formula, symmetry, system, method, remark, result
TaN, "P-6m2, #187", "WC-type crystal, [-12-10] shear loading on (10-10), cell otherwise free to relax", r²SCAN, -, ΔV/V_0 at shear strain γ = 1.4% 0.0 %; ΔV/V_0 at shear strain γ = 3.5% 0.1 %; ΔV/V_0 at shear strain γ = 7% 0.2 %; ΔV/V_0 at shear strain γ = 10.5% 0.5 %; ΔV/V_0 at shear strain γ = 14% 0.8 %; ΔV/V_0 at shear strain γ = 17.5% 1.2 %
TiN, "Fm-3m, #225", under [221] uniaxial tensile stress, r²SCAN, past the first instability in r2SCAN, volume strain ε_V in tension at ε = 30% 18.4 %; volume strain ε_V in tension at ε = 32.5% 20.3 %; volume strain ε_V in tension at ε = 35% 22.4 %; volume strain ε_V in tension at ε = 37.5% 24.5 %
GaN, "P6_3mc, #186", "ordered alloy with Sc substituting for 1 of 2 Ga atoms, wurtzite phase, neutral GaScN2 cell with P3m1 symmetry, Sc ordered in complete (0001) layers, under uniaxial tensile stress along [0001]", r²SCAN, -, volume strain ε_V in tension at ε = 15% 8.0 %; volume strain ε_V in tension at ε = 17.5% 10.1 %; volume strain ε_V in tension at ε = 18.9% 11.3 %; volume strain ε_V in tension at ε = 20% 12.3 %; volume strain ε_V in tension at ε = 21.2% 13.6 %; volume strain ε_V in tension at ε = 22.5% 14.9 %
WSi2, "I4/mmm, #139", "C11b structure, (010)[100] shear, all other stress components relaxed", r²SCAN, -, ΔV/V_0 at shear strain γ = 1.4% 0.0 %; ΔV/V_0 at shear strain γ = 3.5% 0.1 %; ΔV/V_0 at shear strain γ = 7% 0.5 %; ΔV/V_0 at shear strain γ = 10.5% 1.2 %; ΔV/V_0 at shear strain γ = 14% 2.1 %
Rh, "Fm-3m, #225", "constant hydrostatic P = 4 GPa, tension ∥ [100], other σ_ij relaxed, σ and ε referenced to the state under P alone", r²SCAN, "run without spin, though a magnetic state lies lower at the highest stress; past the first instability in r2SCAN", volume strain ε_V in tension at ε = 12.5% 5.7 %; volume strain ε_V in tension at ε = 15% 6.8 %; volume strain ε_V in tension at ε = 17.5% 7.7 %; volume strain ε_V in tension at ε = 20% 8.8 %; volume strain ε_V in tension at ε = 22.5% 10.0 %; volume strain ε_V in tension at ε = 25% 11.3 %
TiSi2, "Fddd, #70", "C54 cell with b < a < c, fully relaxed shear deformation in the (001)[010] slip system", r²SCAN, -, ΔV/V_0 at shear strain γ = 1.4% 0.0 %; ΔV/V_0 at shear strain γ = 3.5% 0.0 %; ΔV/V_0 at shear strain γ = 7% 0.0 %; ΔV/V_0 at shear strain γ = 10.5% 0.1 %; ΔV/V_0 at shear strain γ = 14% 0.2 %; ΔV/V_0 at shear strain γ = 17.5% 0.5 %
C, "Fd-3m, #227", "constant hydrostatic P = 8 GPa, tension ∥ [100], other σ_ij relaxed, σ and ε referenced to the state under P alone", r²SCAN, -, volume strain ε_V in tension at ε = 45% 54.1 %
CoSi2, Fm-3m, "fluorite-type structure, under a constant hydrostatic pressure of 8 GPa, in shear on (001) along [110], other stresses relaxed, stress and strain counted from the hydrostatic state", r²SCAN, past the first instability in r2SCAN, ΔV/V_0 at shear strain γ = 28% 1.9 %; ΔV/V_0 at shear strain γ = 31.5% 2.5 %; ΔV/V_0 at shear strain γ = 35% 3.4 %; ΔV/V_0 at shear strain γ = 38.5% 4.2 %; ΔV/V_0 at shear strain γ = 42% 4.9 %
Ta, "Im-3m, #229", "strained along the (111) plane normal, no lateral cell relaxation", r²SCAN, -, volume strain ε_V in tension at ε = 1.2% 1.2 %; volume strain ε_V in tension at ε = 3% 3.0 %; volume strain ε_V in tension at ε = 6% 6.0 %; volume strain ε_V in tension at ε = 9% 9.0 %; volume strain ε_V in tension at ε = 12% 12.0 %; volume strain ε_V in tension at ε = 15% 15.0 %
MoSi2, "I4/mmm, #139", "C11b structure, uniaxial compression along [001], all other stress components relaxed", r²SCAN, -, change in volume when compressed to 0.8% strain -0.5 %; change in volume when compressed to 2% strain -1.3 %; change in volume when compressed to 4% strain -2.6 %; change in volume when compressed to 6% strain -3.9 %; change in volume when compressed to 8% strain -5.1 %; change in volume when compressed to 10% strain -6.1 %
Ge, "Fd-3m, #227", "ordered alloy with B substituting for 1 of 16 Ge atoms, Ge15B (F-43m), uncharged cell, stretched in the [111] direction with all other strains free to relax", r²SCAN, -, volume strain ε_V in tension at ε = 1% 0.7 %; volume strain ε_V in tension at ε = 2.5% 1.7 %; volume strain ε_V in tension at ε = 5% 3.3 %; volume strain ε_V in tension at ε = 7.5% 5.3 %; volume strain ε_V in tension at ε = 10% 7.2 %; volume strain ε_V in tension at ε = 12.5% 9.1 %
Ru2Al3, "I4/mmm, #139", "Os2Al3 prototype, [100] tensile loading, all other stresses zero", r²SCAN, -, volume strain ε_V in tension at ε = 13.8% 5.7 %; volume strain ε_V in tension at ε = 15% 5.8 %